We ran ωB97X-D3(BJ) on the metathesis reaction Rh(CH₂CHCH₂)(CO)₂ + Si₂H₆ → RhH(CO)₂ + CH₂CHCH₂SiH₂SiH₃ in the gas phase and found that its reacting Rh-C bond length in reactant 1 is 2.17 Å, its Mayer bond order of the first reactant's reacting rhodium–carbon bond is 1.51, its Hirshfeld partial charge on the Rh atom of the first reactant is 0.16 e, its d(Si–H) of the reacting bond in the second reactant is 1.49 Å, its Mayer bond order (MBO) of the reactive Si–H bond in the second reactant is 0.95 and its q(Si) (Hirshfeld, reacting atom of reactant 2) is 0.2 e.
When the transition state of the gas-phase protolysis Rh(cod)Cp + HI → Rh(cod)I + CpH (singlet path; cod: 1,5-cyclooctadiene) is calculated with ωB97X-D3(BJ), the d(Rh–C) of the breaking bond is 2.21 Å, the Mayer bond order (MBO) of the Rh–C bond being broken is 1.93, the d(H–I) of the breaking bond is 2.10 Å, the Mayer bond order (MBO) of the H–I bond being broken is 0.44, the forming Rh–I bond length is 3.94 Å and the forming-bond Rh-I Mayer BO is 0.08.
We ran ωB97X-D3(BJ) on the product complex of the gas-phase silylation Rh(EtCp)(CO)2 + SiH4 → Rh(SiH3)(CO)2 + EtCpH (singlet; EtCpH: 1-ethylcyclopentadiene) and found that its r(Rh–C) of the scissile bond is 2.14 Å, its rhodium-carbon bond order from Mayer analysis for the bond that the reaction breaks is 2.15, its r(H–Si) of the scissile bond is 2.91 Å, its hydrogen-silicon bond order from Mayer analysis for the bond that the reaction breaks is 0.00, its Rh-Si bond distance (bond that forms during the reaction) is 2.39 Å and its Mayer bond order (MBO) of the Rh–Si bond created during the reaction is 0.81.
We ran ωB97X-D3(BJ) on the gas-phase protolysis Rh(C2H4)2Cp + N2H4 → Rh(NH2NH)(C2H4)2 + CpH and found that its reacting Rh-C bond length in reactant 1 is 2.20 Å, its Mayer bond order of the first reactant's reacting rhodium–carbon bond is 1.83, its Hirshfeld partial charge on the Rh atom of the first reactant is 0.37 e, its d(H–N) of the reacting bond in the second reactant is 1.02 Å and its Mayer bond order (MBO) of the reactive H–N bond in the second reactant is 0.99.
When the product complex of the gas-phase silylation RhCp(CO)2 + SiH4 → Rh(SiH3)(CO)2 + CpH (singlet) is calculated with ωB97X-D3(BJ), the r(Rh–C) of the scissile bond is 2.13 Å, the rhodium-carbon bond order from Mayer analysis for the bond that the reaction breaks is 2.19, the r(H–Si) of the scissile bond is 2.72 Å, the hydrogen-silicon bond order from Mayer analysis for the bond that the reaction breaks is 0.00, the Rh-Si bond distance (bond that forms during the reaction) is 2.38 Å and the Mayer bond order (MBO) of the Rh–Si bond created during the reaction is 0.81.
We ran ωB97X-D3(BJ) on gaseous Rh(CO)4⁺ (singlet, cation of: tetracarbonylrhodium) and found that its centre-to-ligand Rh–C distance is 1.975 Å, its minimum bond angle θ(C–Rh–C) is 90 deg and its widest C–Rh–C angle is 180 deg.
We ran ωB97X-D3(BJ) on the transition state of the gas-phase ligand exchange Rh(C2H4)2Cp + Al(CH3)3 → Rh(C2H4)2(CH3) + Al(CH3)2Cp (singlet channel, step 1 out of 2) and found that its r(Rh–C) of the scissile bond is 2.22 Å, its rhodium-carbon bond order from Mayer analysis for the bond that the reaction breaks is 1.14, its r(Al–C) of the scissile bond is 1.99 Å, its aluminum-carbon bond order from Mayer analysis for the bond that the reaction breaks is 0.94, its Rh-C bond distance (bond that forms during the reaction) is 2.88 Å and its Mayer bond order (MBO) of the Rh–C bond created during the reaction is 0.13.
When gaseous RhMeCl2⁺ (doublet, cation of: dichloro(methyl)rhodium) is calculated with ωB97X-D3(BJ) (remark: a ground state's spin is unsure), the Rh–C separation is 1.993 Å, the center-to-ligand d_min(Rh–Cl) is 2.103 Å, the maximum centre-to-ligand Rh–Cl distance is 2.123 Å, the C–Rh–Cl interatomic angle is 99 deg and the ∠Cl–Rh–Cl is 103 deg.
We ran ωB97X-D3(BJ) on an intermediate in the gas-phase ligand-exchange reaction Rh(CH₂CHCH₂)(CO)₂ + Si₂H₆ → RhH(CO)₂ + CH₂CHCH₂SiH₂SiH₃ (singlet spin state, its reacting bonds limited to the old rhodium–carbon and the new rhodium–hydrogen) and found that its r(Rh–C) of the scissile bond is 2.15 Å, its rhodium-carbon bond order from Mayer analysis for the bond that the reaction breaks is 1.53, its r(Si–H) of the scissile bond is 2.28 Å, its silicon-hydrogen bond order from Mayer analysis for the bond that the reaction breaks is 0.13, its Rh-H bond distance (bond that forms during the reaction) is 1.58 Å and its Mayer bond order (MBO) of the Rh–H bond created during the reaction is 0.76.
When the metathesis reaction Rh(CH₂CHCH₂)(CO)₂ + AlCl₃ → RhCl(CO)₂ + Al(CH₂CHCH₂)Cl₂ in the gas phase is calculated with ωB97X-D3(BJ), the reacting Rh-C bond length in reactant 1 is 2.17 Å, the Mayer bond order of the first reactant's reacting rhodium–carbon bond is 1.51, the Hirshfeld partial charge on the Rh atom of the first reactant is 0.16 e, the d(Al–Cl) of the reacting bond in the second reactant is 2.07 Å, the Mayer bond order (MBO) of the reactive Al–Cl bond in the second reactant is 1.27 and the Hirshfeld charge of the aluminum atom in the second reactant is 0.54 e.